DFT results

- H-terminated Si0.5Ge0.5(100)-(2×1) with one H per dimer atom, etch step (*Si)2(*SiH)Ge(OH) + H2O(g) + H2O(g) → (*Si)(*SiH)Ge(OH)2 + *SiH + H2O(g) (H2O breaking the Ge-Si back bond, with a second H2O as the proton's relay), 1.22 nm² slab cell, reaction at the Ge with starting bonds of 1.81 Å to O and 2.40, 2.41 and 2.46 Å to Si, of which the 2.41 Å one is cleaved: RPBE//r²SCAN+rVV10 (remark: not checked against measurements; one random arrangement of the alloy) coadsorption energy E_coads of both reactant molecules (negative = bound) -0.07 eV, reaction energy from separated reactants to separated products 0.75 eV, ΔE_rxn from isolated reactants to adsorbed products (before desorption) 0.75 eV, desorption energy of the gas-phase product 0.00 eV
- Si(111) capped by a monolayer of H, one on each topmost Si, etch step (*Si)3SiH + HF(g) + H2O(g) → (*Si)3SiF + H2(g) + H2O(g) (HF replacing H, with H2O as the proton's relay), surface area of 1.15 nm² per cell: rev-vdW-DF2//r²SCAN+rVV10 (remark: not checked against measurements) coadsorption energy of the two molecules before reaction (negative = bound) -0.62 eV, reaction energy from the separated reactants to the separated products -0.98 eV, energy of reaction from the isolated reactants to the adsorbed products, without desorption -1.24 eV, E_des of both gaseous products 0.26 eV
- hydroxylated (101) face of α-cristobalite (SiO2) bearing 4.9 Q³ silanols per nm², etch step (*O)3SiBr + HF(g) + H2O(g) → (*O)3SiF + HBr(g) + H2O(g) (HF replacing Br, with H2O as the proton's relay), simulation cell of 1.63 nm²: r²SCAN+rVV10 (remark: not checked against measurements) coadsorption energy E_coads of both reactant molecules (negative = bound) -1.40 eV, reaction energy from separated reactants to separated products -0.59 eV, ΔE_rxn from isolated reactants to adsorbed products (before desorption) -1.53 eV, energy required to desorb both gaseous products 0.93 eV
- β-phase Si3N4 (0001) surface functionalized with chlorine at 6.0 atoms/nm² and NH at 6.0 groups/nm², etch step (*N)2(*NH)SiCl + HF(g) + HF(g) → (*N)2(*NH)SiF + HCl(g) + HF(g) (HF replacing Cl, with a second HF as the proton's relay), simulation cell of 1.50 nm²: rev-vdW-DF2//r²SCAN+rVV10 (remark: not checked against measurements) coadsorption energy E_coads of both reactant molecules (negative = bound) -0.52 eV, reaction energy from separated reactants to separated products -0.54 eV, ΔE_rxn from isolated reactants to adsorbed products (before desorption) -0.98 eV, energy required to desorb both gaseous products 0.45 eV
- hydroxyl-terminated monoclinic-phase HfO2(001) carrying 7.6 bridging OH groups per nm², etch step *Hf + *OH + HF(g) + H2O(g) → *Hf-F + H2O(g) + H2O(g) (HF turning OH into H2O, with H2O as the proton's relay), surface area of 1.06 nm² per cell: ωB97M-V//r²SCAN+rVV10 (remark: not checked against measurements) coadsorption energy of the two molecules before reaction (negative = bound) -1.49 eV, reaction energy from the separated reactants to the separated products 0.26 eV, energy of reaction from the isolated reactants to the adsorbed products, without desorption -1.62 eV
- AlN (10-10) surface, NH2:Al = 1:1 and H:N = 1:1 in the top layer, NH2 on Al and H on N, reaction N-AlEt2* + NH3 + NH3 → N-AlEt(NH2)* + C2H6 + NH3 (co-reactant's ligand exchange; following N-H* + AlEt3 → N-AlEt2* + C2H6; the grafted Al is bonded to one N and one NH2 of the surface), A = 0.93 nm² per surface cell: rev-vdW-DF2//r²SCAN+rVV10 (remark: not checked against measurements) coadsorption energy of the two molecules prior to reaction (negative when bound) -0.79 eV, reaction energy from separated reactants to separated products -0.74 eV, ΔE_rxn from the separated reactants to the separated products, at the most favourable site found -1.24 eV, energy of reaction from isolated reactants to adsorbed products, before any product desorbs -1.47 eV, energy required to desorb both gaseous products 0.73 eV
- GaN(0001), with three F for every four top Ga atoms, etch step *GaF2 + *N + HF(g) + H2O(g) → *GaF2-F + *N-H + H2O(g) (HF splitting its H-F bond over GaF2 and N, with H2O as the proton's relay), surface area of 1.05 nm² per cell: HSE06-D3(BJ)//r²SCAN+rVV10 (remark: not checked against measurements; the polar slab has an unscreened field) coadsorption energy of the two molecules before reaction (negative = bound) -3.13 eV
- 4H-SiC(0001) with all surface Si atoms passivated by one OH each, etch step (*C)3Si(OH) + H2O(g) + H2O(g) → (*C)2Si(OH)2 + *CH + H2O(g) (H2O breaking the Si-C back bond, with a second H2O as the proton's relay), simulation cell of 0.98 nm²: RPBE//r²SCAN+rVV10 (remark: not checked against measurements; on the hexagonally stacked one of this polytype's two terraces) coadsorption energy E_coads of both reactant molecules (negative = bound) -0.22 eV, reaction energy from separated reactants to separated products 2.94 eV, overall reaction energy at the best site identified (reactants and products both separated) 2.70 eV, ΔE_rxn from isolated reactants to adsorbed products (before desorption) 2.82 eV
- Ge(100)-(2×1), with one OH and one H on each dimer, and every OH on the same side of the row, etch step (*Ge)2(*GeH)Ge(OH) + HF(g) + H2O(g) → (*Ge)2(*GeH)GeF + H2O(g) + H2O(g) (HF replacing OH, with H2O as the proton's relay), at a site where one Ge atom starts bonded to O at 1.80, Ge at 2.44, Ge at 2.45, Ge at 2.51 Å, 1.28 nm² cell: rev-vdW-DF2//r²SCAN+rVV10 (remark: not checked against measurements) coadsorption energy of the two molecules before reaction (negative = bound) -1.35 eV, reaction energy from the separated reactants to the separated products -0.28 eV, energy of reaction from the isolated reactants to the adsorbed products, without desorption -1.10 eV, E_des of both gaseous products 0.83 eV
- chlorinated rutile TiO2(110) surface with 2.6 terminal and 2.6 bridging Cl atoms per nm², etch step *TiCl + *O + HF(g) + HF(g) → *TiCl-F + *O-H + HF(g) (HF splitting its H-F bond over TiCl and O, with a second HF as the proton's relay), surface area of 1.15 nm² per cell: RPBE//r²SCAN+rVV10 (remark: not checked against measurements; includes the strain of a crowded layer; sensitive to the slab's thickness) coadsorption energy of the two molecules before reaction (negative = bound) -0.36 eV